When amorphous Sr₀.₉Al₀.₁O₁.₀₅ deposited on InP is calculated with dielectric-dependent PBE0 (remark: a learned potential made the glass; this method failed its lab check), the theoretical insulator gap is 4.510 eV.

We ran dielectric-dependent PBE0 on amorphous Al₀.₈Zn₀.₂O₁.₄ deposited on 4H-SiC (remark: a learned potential made the glass) and found that its theoretical insulator gap is 6.453 eV.

We ran dielectric-dependent PBE0 on amorphous Zr₀.₈La₀.₂O₁.₉ deposited on GaN (remark: a learned potential made the glass) and found that its theoretical insulator gap is 5.706 eV.

We ran dielectric-dependent PBE0 on amorphous HfSrO3 on InGaP2 (remark: a learned potential made the glass; this method failed its lab check) and found that its theoretical insulator gap is 5.640 eV.

When amorphous Y₀.₇Sm₀.₃O₁.₅ deposited on GaAs is calculated with dielectric-dependent PBE0 (remark: a learned potential made the glass; this method failed its lab check; 4f levels left out), the theoretical insulator gap is 5.576 eV.

We ran dielectric-dependent PBE0 on amorphous Ge₀.₇Hf₀.₃O₂ deposited on GaN (remark: a learned potential made the glass) and found that its theoretical insulator gap is 6.586 eV.

When amorphous Nb₀.₈Al₀.₂O₂.₃ deposited on GaN is calculated with dielectric-dependent PBE0 (remark: a learned potential made the glass), the theoretical insulator gap is 5.492 eV.

We ran dielectric-dependent PBE0 on amorphous Be₀.₈Al₀.₂O₁.₁ deposited on 4H-SiC (remark: a learned potential made the glass) and found that its theoretical insulator gap is 8.000 eV.

We ran dielectric-dependent PBE0 on amorphous Ge₀.₇Sm₀.₃O₁.₈₅ deposited on GaN (remark: a learned potential made the glass; 4f levels left out) and found that its theoretical insulator gap is 5.890 eV.

When amorphous Hf₀.₆La₀.₄O₁.₅₄N₀.₁₇ deposited on GaAs is calculated with dielectric-dependent PBE0 (remark: a learned potential made the glass; this method failed its lab check), the theoretical insulator gap is 4.841 eV.

When amorphous Nb₀.₉Zr₀.₁O₂.₄₅ deposited on WSe₂ monolayer is calculated with dielectric-dependent PBE0 (remark: a learned potential made the glass; this method failed its lab check), the theoretical insulator gap is 5.380 eV.

We ran dielectric-dependent PBE0 on amorphous Si0.9Sc0.1O1.95 on 4H-SiC (remark: a learned potential made the glass) and found that its theoretical insulator gap is 9.127 eV.